Compound & Space group & Method & Remark & Incompressibility [GPa] \\
\hline
Ti2Co5Cu & I4/mmm & MACE-MPA-0 (machine-learned potential) & - & 201 \\
Br1 Co1 Se1 & Pmmn & rVV10 & - & 37 \\
Cu2 O1 Ti3 & P4132 & PET-OMat-S (machine-learned potential) & - & 158 \\
As3 K3 Mg2 O12 Zn1 & C2 & MACE-MPA-0 (machine-learned potential) & - & 47 \\
Ca2PbI6 & P-31m & rVV10 & - & 17 \\
Br3 Cs1 Mn1 & P63/mmc & r²SCAN & not the ground state & 15 \\
Pt1 Ta1 & Pmma & PET-OMat-S (machine-learned potential) & - & 234 \\
Cu8 Pt3 & C2/m & PET-OMat-S (machine-learned potential) & - & 170 \\